Calculated properties

We ran ωB97M-V//ωB97X-D3(BJ) on gas-phase silyl group transfer between MoBr4 and Si2Cl6 producing Mo(SiCl3)Br3 and SiBrCl3 (remark: not checked against measurements) and found that its Δ‡H at 298 K (triplet PES, referenced to separated reactants) is 171.8 kJ mol⁻¹.
We ran r2SCAN-D4//ωB97X-D3(BJ) on the protolytic ligand substitution of IrCl3(g) with (CH3)2NNH2(g) that produces Ir(CH3N(CH3)NH)Cl2(g) and releases HCl(g) (remark: the same calculation in ωB97M-V missed its lab check on activation energies; the saddle lies below the separated products; strong spin-orbit coupling is left out) and found that its Δ‡H at 298 K (triplet PES, referenced to separated reactants) is -75.8 kJ mol⁻¹.
When the oxidative addition of HCl to Ir(hfac)(CO)2 in the gas phase, giving IrH(hfac)Cl(CO)2 (hfac: hexafluoroacetylacetonate) is calculated with PBE0-D3(BJ)//ωB97X-D3(BJ) (remark: the same calculation in ωB97M-V missed its lab check on activation energies), the singlet TS enthalpy relative to isolated reactants (T = 298 K) is 71.1 kJ mol⁻¹.
We ran ωB97M-V//ωB97X-D3(BJ) on the gas-phase proton-transfer reaction WCl5I + HI → WCl4I2 + HCl (remark: this method missed its lab check on activation energies) and found that its singlet TS enthalpy relative to isolated reactants (T = 298 K) is 110.5 kJ mol⁻¹.
We ran CCSD(T)//ωB97X-D3(BJ) on the gas-phase abstraction RhH(CO)4 + O → Rh(CO)4 + OH (remark: the same calculation in ωB97M-V missed its lab check on activation energies; a lower saddle may exist; its basis overbinds saddles with such heavy atoms, so the barrier is probably too low) and found that its Δ‡H at 298 K (triplet PES, referenced to separated reactants) is -0.9 kJ mol⁻¹.
We ran PW6B95-D3(BJ)//ωB97X-D3(BJ) on the gas-phase formation of RuOClF3 and TiCl3F from RuOF4 and TiCl4 via ligand exchange (remark: not checked against measurements) and found that its singlet TS enthalpy relative to isolated reactants (T = 298 K) is 7.4 kJ mol⁻¹.
We ran PBE0-D3(BJ)//ωB97X-D3(BJ) on the gas-phase reaction of the N,N'-dimethylacetamidinate complex Rh(Me-amd)(CO)2 with PH3 to form Rh(PH2)(CO)2 and N,N'-dimethylacetamidine (HMe-amd: N,N'-dimethylacetamidine, Me-amd: N,N'-dimethylacetamidinate) (remark: the same calculation in ωB97M-V missed its lab check on activation energies; the saddle lies below the separated products) and found that its singlet TS enthalpy relative to isolated reactants (T = 298 K) is 16.1 kJ mol⁻¹.
When the gas-phase insertion NbH3Cp2 + SiCl2 → NbH2(SiHCl2)Cp2 is calculated with r2SCAN-D4//ωB97X-D3(BJ) (remark: the same calculation in ωB97M-V missed its lab check on activation energies), the singlet TS enthalpy relative to isolated reactants (T = 298 K) is -54.9 kJ mol⁻¹.